Calculated properties

Calculations on rhombohedral InGaZnO4 (R3m) with Y substituting for 11.1% of the Ga (1.4×10²¹ dopants per cm³) (crystal with Ga and Zn in separate layers, periodic array of neutral dopants, at the undoped r2SCAN lattice, no spin-orbit coupling) with TASK on r²SCAN geometries (remark: not checked against measurements) yield a shift of the valence band edge on doping (aligned at the host's cores) of 0.018 eV, a spectral weight kept by the valence band edge of 97 %, a share of the valence band edge on Y of 0.3 %, a shift of the conduction band edge on doping (aligned at the host's cores) of 0.138 eV, a spectral weight kept by the conduction band edge of 94 % and a share of the conduction band edge on Y of 1.1 %.
Calculations on a free-standing (111) slab of polar orthorhombic (Pca21) ZrO2 with 6 cation layers (polar axis c, with 1 × (OH⁻ added on the positive face and H⁺ added on the negative face), doped with 1 Si for Zr per 46 Å² cell, dopants in the outermost cation layer at the polarization's negative face) with r²SCAN+rVV10 (remark: this method missed its lab check; includes a lasting rearrangement of the host) yield a segregation energy from the film's middle (negative if favorable) of -1.385 eV per Si.
Calculations on O_i near the Al2O3/4H-SiC(0001) interface (0.4 Å into the amorphous Al2O3 from interface 2, the C face, (000-1), of 4H-SiC against Al2O3, bonded to 1 Al + 1 C at charge +1, bonded to 1 Al + 1 C at charge 0) with HSE06 (remark: one site in one model) yield a net spin moment (charge state +1) of 1 μB, a length of the O atom's shortest bond, to C (charge state +1) of 1.367 Å, an intrinsic atomic orbital (IAO) charge of the O atom (charge state +1) of -0.58 e and a largest Hirshfeld spin of one atom, on C (charge state +1) of 0.18 μB.
With r²SCAN molecular dynamics, we obtain for one impact of a neutral 25 eV Kr atom on clean Mo(110) surface (incident along the normal, aimed at a point 0.1 Å from the highest Mo atom, on a line that passes 0.10 Å from Mo at the top and 1.47 Å from Mo 2.1 Å below the top, slab at 0 K, depths below the host's highest atom, negative above it) (remark: one trajectory, not a mean) a kinetic energy of the slab (at 1.3 fs) of 0.00 eV, a kinetic energy of the slab (at 9.8 fs) of 0.00 eV, a kinetic energy of the slab (at 18.4 fs) of 0.00 eV, a kinetic energy of the slab (at 27 fs) of 0.01 eV, a kinetic energy of the slab (at 36.4 fs) of 1.24 eV and a kinetic energy of the slab (at 41 fs) of 6.64 eV.
With r²SCAN-D4//ωB97X-D3(BJ), we obtain for the gas-phase insertion Pt(MeCp)(CH3)3 + SiF2 → Pt(SiF2CH3)(MeCp)(CH3)2 (remark: the same calculation in ωB97M-V missed its lab check on activation energies; a far lower saddle may exist) an activation enthalpy at 298 K (from separated reactants, singlet path) of 70.1 kJ/mol.
Calculations on a surface Ta atom (bonded to 5 N, and to O of the adsorbate; 0.5 Å below the adsorbate-free surface's top heavy atom; one of 2 alike) beside the adsorbed product of the step MoO2Cl2 → MoO2Cl* + Cl* on uncovered, distorted (100) face of TaN in its cubic phase (coverage 0.65 per nm²) with RPBE ΔSCF on r²SCAN+rVV10 geometries (remark: its lab check passed, but had no case like this; the thin slab distorts; the surface is metastable, as it has a lower form; the program warned about the relaxation's electronic state; the slab is probably too thin, so it may be 0.4 eV off; the product may have lower forms) yield a core-level Ta 4f7/2 binding-energy shift (relative to the substrate's own line) of 0.20 eV.
With HSE06 at r²SCAN's lattice, we obtain for a vacancy–phosphorus defect pair (VGa–PN) in wurtzite GaN (charge -3, Cs symmetry) a mean distance from P to 3 Ga neighbours (for the defect's P) of 2.242 Å.
With ωB97X-D3(BJ), we obtain for AlH(CH3)2 + CH3C(O)OH → Al(CH3C(O)O)(CH3)2 + H2 (protonolysis, gas phase) an activation entropy at 298 K and 1 bar (from separated reactants, singlet path) of -181.3 J/(mol K) and a zero-point contribution to the activation enthalpy (from separated reactants, singlet path) of -1.9 kJ/mol.
With RPBE//rev-vdW-DF2, we obtain for Si3H8* → SiH3SiH2SiH2* + H* on I-precovered, Si-terminated Mo3Si(110) (5.9 I/nm²) (1.35 nm² cell) (remark: it may split as it lands; the barrier may be far too high, as the top wasn't joined to the reactant; getting through the layer probably has a higher barrier; no saddle, as the path falls straight to the products; the reactant is unbound in this method, so this means little) an energy of the proposed path's top above the adsorbed reactant of 1.67 eV.
Calculations on boron at an interstitial site (B_i) in WC (P-6m2) (most stable site, B next to 3 C) with r²SCAN yield a Bader charge of B of 0.73 e and a Bader volume of B of 4.3 Å³.
With harmonic transition-state theory on RPBE//rev-vdW-DF2, we obtain for RhCl3* scission to RhCl2* + Cl* on Si-terminated RhSi (011) (MnP structure type, axis convention b < a < c) precovered by 20.2 Rh nm⁻² (1.58 nm² cell) (remark: an adsorbed state may be short-lived; it may split as it lands; the saddle is mainly another motion than the bond's breaking; may be too fast, as any rise to the separated fragments isn't counted) a log10 of the forward rate constant in s⁻¹ (200 °C) of 10.2, a log10 of the forward rate constant in s⁻¹ (300 °C) of 10.6 and a log10 of the forward rate constant in s⁻¹ (400 °C) of 10.9.
With HSE06, we obtain for beryllium substituting for gallium (BeGa) in ZB GaAs (in its lowest form at each charge) an isotropic principal value of the elastic dipole (positive if it expands the crystal) (charge -1, Fermi level at the valence band top) of -6.0 eV.
With RPBE on rescaled r²SCAN geometries, we obtain for Cu on one Al site paired with F displaced from the center of a second, vacant Al site in Al (Fm-3m) (108-site supercell) (remark: the same calculation in r2SCAN missed its lab check on indium's pairs in Cu and Ag; may include binding to the vacancy beside F; may not be converged with the k-mesh) a binding energy (of the most stable configuration found, positive if they attract) of 0.080 eV.
With HSE06 on r²SCAN geometries, we obtain for an O atom (bonded to 3 In and 1 Ga; 3.83 Å from the defect) at interstitial H (charge -1; as H on metal; nearest metals In at 1.9 Å, In at 2.0 Å, Ga at 3.0 Å, Ga at 3.2 Å and In at 3.4 Å) in amorphous InGaZnO_x (In/Ga/Zn molar ratio 2/3/1) (remark: such values missed their lab check; a learned potential made the glass; the structure isn't a minimum in HSE06; usually not the lowest form at this charge) a quadrupole coupling C_Q of ¹⁷O of 2.75 MHz.
With ωB97M-V//ωB97X-D3(BJ), we obtain for the gas-phase dissociation SnCpMe3⁻ (rearranged) → SnCpMe2⁻ + CH3 (remark: not checked against measurements) a dissociation energy at 0 K of 0.85 eV.
With RPBE//r²SCAN+rVV10, we obtain for the etch step (*O)3SiF + HBr(g) → (*O)2SiBrF + *OH (HBr breaking the Si-O back bond) on OH-terminated amorphous SiO2 (4.1 OH nm⁻²) (at the Si that starts bonded to F at 1.58, O at 1.60, O at 1.61 and O at 1.63 Å, whose 1.63 Å bond breaks, 1.45 nm² cell) (remark: r2SCAN+rVV10 missed its lab check on barriers; one patch of a glass that a learned potential made; one site of one small amorphous model; the reference surface relaxed to a lower form; the surface is metastable, as it has a lower form) an activation barrier (from the adsorbed state) of 1.12 eV, a transition-state energy (relative to the separated reactants) of 1.34 eV, a reverse barrier of 1.87 eV and an overall barrier (largest rise from any state to a later one) of 1.34 eV.
Calculations on a short-circuited Pt(111)/Hf0.5Zr0.5O2(001)/Pt(111) capacitor with a polar Pca2_1 film (8 cation planes thick, ordered alloy, fcc Pt strained to fit the film, abrupt single-domain model, polarization counted from cubic fluorite) with r²SCAN+rVV10 (remark: the same calculation in HSE06 missed its lab check; the electrode is strained by up to 5.7%; an electrode reconstructed) yield a hole barrier (interface that the polarization points toward) of 1.50 eV.
Calculations on substitutional Si on the Mo site next to S vacancy in freestanding 2H-MoS2 monolayer with HSE06 (remark: such values missed their lab check) yield a transition level above valence band (-1/-2) of 2.45 eV, a transition level below conduction band (-1/-2) of -0.23 eV and a transition level relative to the vacuum level (-1/-2) of -3.93 eV.
Calculations on a tungsten–aluminum defect pair (WHf–AlZr) in ordered Hf0.5Zr0.5O2 (Pc) (polar orthorhombic phase, Hf and Zr in alternate (001) planes, charge +2, spin 1/2, about C1 symmetry, nucleus: O with 1 Al at 1.93 Å, 1 Hf at 2.28 Å and 1 Zr at 2.53 Å, with the most spin) with HSE06 yield an isotropic ¹⁷O hyperfine coupling a of -49.0 MHz, an axial ¹⁷O hyperfine coupling b (A∥ = a + 2b) of -117 MHz, a quadrupole coupling eQVzz/h of ¹⁷O of -12.5 MHz, a field-gradient asymmetry η of 0.35, a net spin on the atom (in its Voronoi cell) of 0.770 electrons and a net s spin on the atom (in its PAW sphere) of 0.012 electrons.
Calculations on In migration by the interstitial mechanism in Ti2N (P42/mnm) with RPBE on r²SCAN geometries (remark: not checked against measurements; a lower, disordered structure isn't counted) yield a migration barrier (along [001]) of 0.27 eV, a migration barrier (in all three dimensions) of 1.87 eV and a solution energy at the highest saddle (against bulk In) of 6.94 eV.
Calculations on an O atom (neighbours Ga at 1.82 Å (which has 4 O), Ga at 1.90 Å (4 O), Zn at 2.03 Å (4 O)) in amorphous Ga-Zn oxide (Ga:Zn = 5:1) (defect-free, quenched sample 4, 1 eV broadening, energy scale calibrated to ZnO's measured peak) with r²SCAN with half a core hole (remark: such values missed their lab check; a learned potential made the glass) yield an onset of the O K-edge absorption (where the cross-section reaches 0.25 Mb) of 532.66 eV, a centroid of the O K-edge absorption (over 528 to 548 eV) of 539.16 eV, a peak energy of the O K-edge absorption (1st of 3 peaks) of 536.2 eV, a peak energy of the O K-edge absorption (2nd of 3 peaks) of 539.0 eV and a peak energy of the O K-edge absorption (3rd of 3 peaks) of 546.6 eV.
With DLPNO-CCSD(T)/CBS//B3LYP-D4 plus ωB97M-V/SMD solvation, we obtain for NH2O⁻-induced splitting of GeH3-SiH3 (SiGe model cluster) at its Ge–Si bond under aqueous conditions (3 further explicit waters, etchant at 1 mol/L, direct path with no adduct) (remark: this method missed its lab check; no saddle was found, so a constrained structure stands in for it) a Gibbs energy of the first transition state relative to the separated reactants (Ge-O forms and Ge-Si breaks, 25 °C) of 110.1 kJ/mol.
With r²SCAN, we obtain for an O atom (bonded to 2 Ga and 1 Zn; 1.82 Å from the defect) at interstitial H (charge -1; as a hydroxyl; nearest metals Zn at 2.5 Å, Ga at 2.5 Å, Zn at 2.6 Å, Ga at 2.7 Å and Zn at 2.8 Å) in amorphous InGaZnO_x (In/Ga/Zn molar ratio 1/1/2) (remark: such values missed their lab check; a learned potential made the glass; metals trap two of the electrons, and in HSE06 such forms are almost never as stable as charge +1; includes a lasting rearrangement of the glass) a quadrupole coupling C_Q of ¹⁷O of 4.84 MHz and a field-gradient asymmetry η of 0.33.
With BEEF-vdW on rev-vdW-DF2 geometries, we obtain for an ordered monolayer of the alkyne C8H6 (R-C≡CH → RCC* + ½ H2, R = phenyl) on bare Cu(100) (3.94 molecules per nm², 2 per cell) (remark: this kind of calculation missed its lab check; such changes were mostly too negative) a change in work function on coating of -1.22 eV.
Calculations on an O atom (neighbours Ga at 1.90 Å (which has 5 O), Zn at 1.92 Å (4 O), In at 2.12 Å (5 O)) in amorphous InGaZnO4 of low density (4.75 g/cm³) (defect-free, quenched sample 5, 1 eV broadening, energy scale calibrated to ZnO's measured peak) with LAK with a full core hole on r²SCAN geometries (remark: not checked against measurements; a learned potential made the glass) yield a peak cross-section of the O K-edge absorption (1st of 3 peaks) of 1.10 Mb, a peak cross-section of the O K-edge absorption (2nd of 3 peaks) of 0.76 Mb and a peak cross-section of the O K-edge absorption (3rd of 3 peaks) of 0.44 Mb.
With HSE06, we obtain for a silicon antisite on the hafnium site (SiHf) in hafnon (HfSiO4) (net spin 1 μB at charge +1 and 0 μB at charge 0) (remark: the same atoms are lower as another defect; such energies were too low in their lab check) a vertical emission energy if radiative (electron capture at charge +1) of 5.36 eV and a vertical photoionization energy (hole release from charge +1) of 1.88 eV.
Calculations on the elementary step SiH3Cl* → SiH2Cl* + H* on the Si-terminated (10-12) surface of TaSi2 at a preadsorbed Si coverage of 11.8 nm⁻² (1.53 nm² cell) with rev-vdW-DF2 (remark: not checked against measurements) yield a reaction energy (each species adsorbed separately) of -1.07 eV.
Calculations on InAlP2 (P-4m2) with 6.25% of the P sites occupied by Te (1.4×10²¹ cm⁻³) (ordered alloy, periodic array of neutral dopants, at the undoped r2SCAN lattice, no spin-orbit coupling) with TASK on r²SCAN geometries (remark: the same calculation in HSE06 missed its lab check; the sampled k-points may miss some valleys) yield an optical effective mass (undoped host with as many electrons in jellium) of 0.455 m_e and a unscreened plasma energy (undoped host with as many electrons in jellium) of 2.03 eV.
With G0W0@ωB97X-D3(BJ)//ωB97X-D3(BJ), we obtain for gaseous GaMeF (name: fluoro(methyl)gallium) (remark: not checked against measurements) a binding energy of occupied level 1 (counted from the highest, with levels of like energy grouped) of 8.4 eV, a binding energy of occupied level 2 (counted from the highest, with levels of like energy grouped) of 11.6 eV, a binding energy of occupied level 3 (counted from the highest, with levels of like energy grouped) of 12.5 eV, a binding energy of occupied level 4 (counted from the highest, with levels of like energy grouped) of 13.5 eV, a binding energy of occupied level 5 (counted from the highest, with levels of like energy grouped) of 13.7 eV and a binding energy of occupied level 6 (counted from the highest, with levels of like energy grouped) of 14.6 eV.
With RPBE on r²SCAN geometries, we obtain for vacancy-mediated migration of nickel in IrSi (Pnma) (on Ir's site, paired with a vacancy of Ir, axes b < a < c) (remark: not checked against measurements) a solute-vacancy binding energy (positive if they attract) of 0.01 eV.
Calculations on an ordered monolayer of the alcohol C18H38O (R-OH → RO* + ½ H2, R = octadecyl) on bare Pt(111) surface (5 molecules per nm², 1 per cell) with rev-vdW-DF2 (remark: this kind of calculation missed its lab check; such changes were mostly too negative) yield a change in work function on coating of -1.34 eV.
Calculations on an O atom (bonded to 1 Ga and 3 Zn; 3.20 Å from the defect) at interstitial H (charge -1; as a hydroxyl; nearest metals Zn at 2.4 Å, Zn at 2.4 Å, Zn at 2.7 Å, Zn at 2.9 Å and Ga at 3.3 Å) in amorphous Ga-Zn oxide (Ga:Zn = 1:2) with r²SCAN (remark: such values missed their lab check; a learned potential made the glass; metals trap two of the electrons, and in HSE06 such forms are almost never as stable as charge +1; includes a lasting rearrangement of the glass) yield a quadrupole coupling C_Q of ¹⁷O of 2.92 MHz and a field-gradient asymmetry η of 0.74.